First-principles data

Q: What does r2SCAN meta-GGA give for W₂MoN₃ (P4mm, No. 99)?
A: The B0 is 360 GPa.

Task: estimate the r2SCAN+rVV10 result for Ni7PtGa16S32 (Cm).
Answer: B0 45 GPa